CsK2In3F12 (R-3m)
functional: r²SCAN
magnitude of the K quadrupole coupling constant: 1.70 MHz
highest K NQR frequency: 0.849 MHz
main component Vzz of the EFG tensor at In: -13.1 ×10²¹ V/m²
electric field gradient asymmetry η at the indium nucleus: 0.00
magnitude of the In quadrupole coupling constant: 244 MHz
highest In NQR frequency: 40.6 MHz

Ti3NiSi3 (C2/m)
functional: r²SCAN
main component Vzz of the EFG tensor at Ni: 2.50 ×10²¹ V/m²
electric field gradient asymmetry η at the nickel nucleus: 0.09
magnitude of the Ni quadrupole coupling constant: 9.79 MHz
highest Ni NQR frequency: 4.90 MHz

Li2NpSbTe4 (P2/m)
functional: r²SCAN+rVV10
ΔE to next VB (same spin): 0.34 eV

Y4C2BiSb (P-6m2)
functional: r²SCAN
N(EF) with SOC: 0.30 per eV per atom

SnMoO2 (P2/c)
functional: r²SCAN+U
modulus of elasticity in shear: 39.9 GPa
E-modulus: 108 GPa
Poisson's ratio ν: 0.36
mass density: 6.75 g cm⁻³
bulk modulus −V(∂P/∂V): 121 GPa
Ranganathan–Ostoja-Starzewski anisotropy index: 1.0

U6Mn (I4/mcm)
functional: r²SCAN
calculated energy gap including spin-orbit interaction: 0.00 eV
measured: band gap = 0 eV (D2_c, a metal, no gap)

HfFeRuSi (F-43m)
functional: r²SCAN
bandgap pressure coefficient αP: 5.3 meV/GPa
calculated band gap volume deformation potential: -1.24 eV
calculated direct-gap volume deformation potential aV: -1.32 eV
bulk modulus −V(∂P/∂V): 235 GPa

Li2Nb2SeS3 (P3m1)
functional: r²SCAN
nearest-neighbour bond length d(Nb–S): 2.51 Å
nearest-neighbour bond length d(Li–S): 2.54 Å
nearest-neighbour bond length d(Nb–Se): 2.60 Å